Simulation summary

CrHfTe4 (P2/m) / r²SCAN+rVV10 / field gradient Vzz (Cr): 1.81 ×10²¹ V/m² / field gradient's asymmetry (Cr): 0.54 / quadrupole coupling size (Cr): 6.55 MHz / highest NQR line (Cr): 3.43 MHz / field gradient Vzz (Hf): -8.82 ×10²¹ V/m² / field gradient's asymmetry (Hf): 0.49
BaSrSnO4 (Cmcm) / DFT (r2SCAN) / field gradient Vzz (Ba): -7.44 ×10²¹ V/m² / field gradient's asymmetry (Ba): 0.05 / quadrupole coupling size (Ba): 42.4 MHz / highest NQR line (Ba): 21.2 MHz / field gradient Vzz (Sr): -4.45 ×10²¹ V/m² / field gradient's asymmetry (Sr): 0.03
Cs2NaAlP2 (Ibam) / r²SCAN+rVV10 / field gradient Vzz (Cs): -4.69 ×10²¹ V/m² / field gradient's asymmetry (Cs): 0.52 / quadrupole coupling size (Cs): 0.389 MHz / highest NQR line (Cs): 0.081 MHz / field gradient Vzz (Na): 1.38 ×10²¹ V/m² / field gradient's asymmetry (Na): 0.65
Y2Pd4Pt2B (I4/mmm) / DFT (r2SCAN) / field gradient Vzz (Y): 3.20 ×10²¹ V/m² / field gradient's asymmetry (Y): 0.00 / field gradient Vzz (Pd): -6.79 ×10²¹ V/m² / field gradient's asymmetry (Pd): 0.90 / quadrupole coupling size (Pd): 108 MHz / highest NQR line (Pd): 29.1 MHz
Sb2OF8 (C2/m) / r²SCAN+rVV10 / field gradient Vzz (Sb): 19.8 ×10²¹ V/m² / field gradient's asymmetry (Sb): 0.82 / quadrupole coupling size (Sb): 260 MHz / highest NQR line (Sb): 70.9 MHz / field gradient Vzz (O): 17.9 ×10²¹ V/m² / field gradient's asymmetry (O): 0.16
Tl3IBr4 (Pmmn) / r²SCAN+rVV10 / field gradient Vzz (I): 157 ×10²¹ V/m² / field gradient's asymmetry (I): 0.05 / quadrupole coupling size (I): 2619 MHz / highest NQR line (I): 785 MHz
Sr2NI (strontium nitride iodide) (P63/mmc) / r²SCAN+rVV10 / field gradient Vzz (Sr): 3.53 ×10²¹ V/m² / field gradient's asymmetry (Sr): 0.00 / quadrupole coupling size (Sr): 26.0 MHz / highest NQR line (Sr): 4.33 MHz / field gradient Vzz (N): 1.06 ×10²¹ V/m² / field gradient's asymmetry (N): 0.00
La5YP6 (C2/m) / r²SCAN+rVV10 / field gradient Vzz (Y): -0.06 ×10²¹ V/m² / field gradient's asymmetry (Y): 0.02
Sn2H3CPO3Cl2 (P-1) / r²SCAN+rVV10 / field gradient Vzz (C): 0.53 ×10²¹ V/m² / field gradient's asymmetry (C): 0.44 / field gradient Vzz (P): -3.95 ×10²¹ V/m² / field gradient's asymmetry (P): 0.41
C2H10N2O8P2Zn2 (C2/c) / r²SCAN+rVV10 / field gradient Vzz (N): 2.33 ×10²¹ V/m² / field gradient's asymmetry (N): 0.57 / quadrupole coupling size (N): 1.15 MHz / highest NQR line (N): 1.03 MHz / field gradient Vzz (Zn): 2.62 ×10²¹ V/m² / field gradient's asymmetry (Zn): 0.68
SrNi2Rh (Pmmn) / DFT (r2SCAN) / field gradient Vzz (Sr): -9.02 ×10²¹ V/m² / field gradient's asymmetry (Sr): 0.09 / quadrupole coupling size (Sr): 66.5 MHz / highest NQR line (Sr): 11.1 MHz / field gradient Vzz (Ni): -2.30 ×10²¹ V/m² / field gradient's asymmetry (Ni): 0.28
Li6NI2Br (I4/m) / DFT (r2SCAN) / field gradient Vzz (N): -0.35 ×10²¹ V/m² / field gradient's asymmetry (N): 0.00 / quadrupole coupling size (N): 0.172 MHz / highest NQR line (N): 0.129 MHz / field gradient Vzz (I): 4.45 ×10²¹ V/m² / field gradient's asymmetry (I): 0.00